Calculated properties

formula & space group & functional & conduction-band effective mass [mₑ] \\
\hline
YLuV2O8 & I-4m2, tetragonal & r²SCAN+D3(BJ)-ATM & 1.17 \\
Ca4P2ClI & R-3m, rhombohedral & PBEsol & 0.45 \\
BaAgI3 & C2/m, monoclinic & r2SCAN & 0.35 \\
ZnBi2ZrO6 & R3, rhombohedral & r2SCAN & 0.66 \\